- ScInGaN3 (P3m1), +0.75% biaxial strain in the (0001) plane: PBEsol (remark: doubtful) (0001) out-of-plane strain -0.382 %
- AlBAs2 (R3m), -0.8% biaxial strain parallel to (0001): PBEsol (0001) out-of-plane strain 0.311 %
- ordered Sn0.25Si0.75 (P3m1), -1% biaxial strain parallel to (0001): r²SCAN (0001) out-of-plane strain 0.326 %
- AlBNAs (R3m), -3% biaxial strain in the (0001) plane: PBEsol (0001) out-of-plane strain 1.107 %